Calculated properties

Compound; Symmetry; Case; Theory; Remark; Result
stack of MoS2, MoS2 and WS2 (bottom to top) in AbA CaC BcB stacking; -; sites lettered from the bottom, anions in capitals, strained to a common lattice; optB86b-vdW; not checked against measurements; "lattice constant 3.164 Å; interlayer binding energy (per interface) 25.19 meV/Å²; electrostatic potential step (vacuum above minus below) 153.0 mV; out-of-plane 2D polarization (positive upward) 1.355 pC/m"
Al(C2H5)2F surface species on an Al3Ti(110) slab with aluminum termination; -; -; detailed balance with unit sticking on r2SCAN+rVV10//rev-vdW-DF2; "the same calculation in rev-vdW-DF2 missed its lab check on binding energies; some starts fell apart, so it may be short-lived"; "log10 of the desorption rate constant in s⁻¹ (200 °C) 2.1; log10 of the desorption rate constant in s⁻¹ (300 °C) 4.9; log10 of the desorption rate constant in s⁻¹ (400 °C) 6.8"
Si(111), with one H on each top Si atom; -; "etch step (*Si)2SiF2 + HF(g) + NH3(g) → (*Si)SiF3 + *SiH + NH3(g) (HF breaking the Si-Si back bond, with NH3 as the proton's relay; once the site has reacted with 1 HF), 1.15 nm² cell"; rev-vdW-DF2//r2SCAN+rVV10; not checked against measurements; "co-adsorption energy of both molecules before reaction (negative if bound) -0.93 eV; reaction energy (from the separated reactants to the separated products) -1.07 eV; reaction energy (from the separated reactants to the adsorbed products, before desorption) -1.25 eV; desorption energy of the gaseous product 0.18 eV"
MoF adsorbed on the Si-terminated (10-11) surface of hexagonal MoSi2; -; -; r2SCAN+rVV10//rev-vdW-DF2; the same calculation in rev-vdW-DF2 missed its lab check; formation energy (against Mo(s), HF(g) and H2(g)) -1.01 eV
glassy InGaZnO4; -; "O atom (bonded to 1 In, 1 Ga and 2 Zn; 3.33 Å from the defect) at interstitial H (charge -1; as H on metal; nearest metals Zn at 1.7 Å, Zn at 1.7 Å, In at 2.6 Å, Ga at 3.3 Å and Zn at 3.3 Å)"; HSE06 on r2SCAN geometries; "such values missed their lab check; a learned potential made the glass; usually not the lowest form at this charge"; quadrupole coupling C_Q of ¹⁷O 2.18 MHz
gas-phase reaction Mo(NEt2)5 → Mo(NHEt)(NEt2)4 + C2H4; -; -; transition-state theory on r2SCAN-D4//PBE0-D3(BJ); not checked against measurements; "log10 of the high-pressure rate constant in s⁻¹ (200 °C) -14.5; log10 of the high-pressure rate constant in s⁻¹ (300 °C) -9.6; log10 of the high-pressure rate constant in s⁻¹ (400 °C) -6.1"
oxygen vacancy (V_O) in the vicinity of the Al2O3/Al0.25Ga0.75N(0001) interface; -; 3.0 Å into the amorphous Al2O3 from interface 1, the Ga face, (0001), of Al0.25Ga0.75N against Al2O3, at a site bonded to 4 Al; TASK; "one site in one model; a lower structure may be missing; the same calculation in HSE06 missed its lab check"; effective correlation energy U (charge +1) 0.06 eV
pair of neutral Tc and In atoms in vacuum; -; lowest electronic state found, relative to the separate atoms; scalar-relativistic Hartree-Fock; not checked against measurements; interaction energy (2.4 Å apart) 0.981 eV
Si dangling bond (backed by three O) near the interface of nitrided SiO2 on Si0.75Ge0.25(110) strained to Si; -; 6.1 Å into the amorphous SiO2 from interface 1; r2SCAN; "one site in one model; a lower electronic state wasn't relaxed; the same calculation in HSE06 missed its lab check"; effective correlation energy U (charge 0) 1.55 eV
hexagonal C2 Si1 Ti3; P6_3/mmc; -; HSE06; not checked against measurements; "ballistic conductance per area (across the (0001) plane) 0.481 ×10¹⁵ S/m²; ballistic conductance per area (across the (10-10) plane) 0.472 ×10¹⁵ S/m²; ballistic conductance per area (across the (11-20) plane) 0.474 ×10¹⁵ S/m²; ballistic conductance per area (across the (10-11) plane) 0.482 ×10¹⁵ S/m²; ballistic conductance per area (mean over all planes) 0.504 ×10¹⁵ S/m²"
amorphous phase of In-Ga-Zn-O with 1:1:2 cation stoichiometry; -; "O atom (bonded to 2 In and 1 Zn; 3.09 Å from the defect) at an O vacancy holding one H (charge +1; as H on metal; the missing O was bonded to 2 In and 2 Zn; nearest metals Zn at 1.9 Å, In at 2.1 Å, In at 2.5 Å, Zn at 3.0 Å and Ga at 3.4 Å)"; HSE06 on r2SCAN geometries; "such values missed their lab check; a learned potential made the glass"; quadrupole coupling C_Q of ¹⁷O 5.73 MHz
reaction Ru(cyclo[CH2CHCHCHCHCH])(PhEt)* → Ru(PhEt)* + cyclo[CH2CHCHCHCHCH]* on Ru(10-15); -; PhEt: ethylbenzene; harmonic transition-state theory on r2SCAN+rVV10//rev-vdW-DF2; "the same calculation in rev-vdW-DF2 missed its lab check on barriers; the barrier may be far too high, as the path may not begin at the reactant's lowest pose; no saddle, as the path falls straight to the products"; "log10 of the forward rate constant in s⁻¹ (200 °C) 5.8; log10 of the forward rate constant in s⁻¹ (300 °C) 7.1; log10 of the forward rate constant in s⁻¹ (400 °C) 8.0; log10 of the backward rate constant in s⁻¹ (300 °C, per site at unit coverages) -1.0"
Si (Fd-3m) with Te on 0.781% of the Si sites (3.9×10²⁰ cm⁻³); -; periodic array of neutral dopants, at the undoped r2SCAN lattice, no spin-orbit coupling; LAK on r2SCAN geometries; not checked against measurements; "shift on doping of the lowest level into which the conduction band edge splits -0.126 eV; spectral weight of the lowest level into which the conduction band edge splits 78 %; shift on doping of the second-lowest level into which the conduction band edge splits 0.024 eV; spectral weight of the second-lowest level into which the conduction band edge splits 7 %; shift on doping of the third-lowest level into which the conduction band edge splits 0.274 eV; spectral weight of the third-lowest level into which the conduction band edge splits 13 %"
4H-SiC; P63mc; Si on C's site next to a vacancy of C, 4H polytype, charge +1, spin 1/2, on the quasi-cubic site of C and the quasi-cubic site of C, about C1 symmetry, nucleus: Si with 3 C at 1.84 to 1.88 Å, with the most spin; HSE06; the isotropic part lacks core polarization; "principal ²⁹Si hyperfine value (smallest in size) -96.7 MHz; principal ²⁹Si hyperfine value (middle in size) -98.7 MHz; principal ²⁹Si hyperfine value (largest in size) -171 MHz"
cubic YSn3; -; r2SCAN structure; r2SCAN + SOC + Boltzmann transport with a constant mean free path; "the same calculation in r2SCAN missed its lab check; the mean Hall coefficient's sign depends on the scattering that is assumed"; ordinary weak-field Hall coefficient at 295 K (negative if electron-like) 0.786 ×10⁻¹⁰ m³/C
clean (110) facet of Mo; -; "reaction [C5H7O2]* + Mo(PhEt)2 → [C5H7O2]Mo(PhEt)* + PhEt (Mo(PhEt)2 = bis(ethylbenzene)molybdenum) at a full inhibitor layer of acetylacetone (enol) (bound by Hacac → C5H7O2* + ½ H2; 3.3 per nm²), 1.54 nm² cell, gas at 10 Pa"; transition-state theory on optB88-vdW//r2SCAN+rVV10; "not checked against measurements; from a constrained structure, not a true saddle; the true top may be higher; with estimated vibrations"; "Arrhenius activation energy of the reaction from the adsorbed state (250 °C) 1.34 eV; log10 of the rate constant of the reaction from the adsorbed state in s⁻¹ (250 °C) -0.4; log10 of the reaction probability per collision (250 °C) -15.9"